Simulation summary

## NiB4 (space group Cm)
r²SCAN results
bulk modulus: 189 GPa

## SrAg6O4 (space group Pnna)
HSE06 results
calculated band gap: 1.97 eV

## tetragonal LiCuBr2 (space group I-42d)
r²SCAN results
energy above hull: 30 meV/atom
cohesive energy: 3.06 eV/atom
density: 4.03 g/cm³

## monoclinic CsKCuCl4 (space group P21/m)
r2SCAN+rVV10 results
distance to the next valence band of its spin: 0.01 eV

## Sc2Te3 (space group R-3m)
r2SCAN+rVV10 results
electron density of states mass: 1.6 m_e
effective density of conduction states at 300 K: 5.1e+19 per cm³
distance to the next conduction band: 0.70 eV
hole mass: 0.46 m_e
hole density of states mass: 1.4 m_e
effective density of valence states at 300 K: 4.2e+19 per cm³

## rhombohedral MgSn (space group R-3m)
r²SCAN results
mean Bader basin volume (Mg): 7.6 Å³
mean Bader basin volume (Sn): 40.4 Å³

## orthorhombic CdGaON (space group Pca21)
r²SCAN results
electrons per atom (filled shells, Cd 4d): 9.9
band centre from the valence band top (filled shells, Cd 4d): -7.19 eV
electrons per atom (filled shells, Ga 4s): 0.7
band centre from the valence band top (filled shells, Ga 4s): -6.79 eV
electrons per atom (filled shells, Ga 4p): 1.0
band centre from the valence band top (filled shells, Ga 4p): -3.49 eV

## orthorhombic Ca2Rh4PtB4 (space group Fmmm)
r²SCAN results
plasma frequency: 2.48 eV
rms Fermi velocity: 5.80 ×10⁵ m/s
resistivity times mean free path: 48.5 ×10⁻¹⁶ Ω m²
lowest plasma frequency: 2.04 eV
highest plasma frequency: 2.71 eV
resistivity times mean free path along best axis: 39.1 ×10⁻¹⁶ Ω m²

## trigonal Hg3MnO2F6 (space group P-3m1)
r2SCAN+U+rVV10 shifted to the HSE06 gap results
onset of direct absorption at 1 per μm: 4.04 eV
calculated onset above band gap: 0.25 eV
onset of direct absorption at 10 per μm: 4.21 eV
direct absorption at 589 nm: 0.00 per μm
efficiency of an ideal solar cell 0.5 μm thick by direct absorption: 0.0 %

## triclinic C14H10IN3O2 (space group P-1)
r2SCAN+rVV10 results
formation energy: 0.06 eV per atom

## monoclinic TiTaF (space group Cm)
r2SCAN+rVV10 results
nearest neighbours (Ti–F): 2.06 Å
nearest neighbours (Ti–Ta): 2.77 Å

## tetragonal TiVMoZn (space group P4mm)
r²SCAN results
bulk modulus: 151 GPa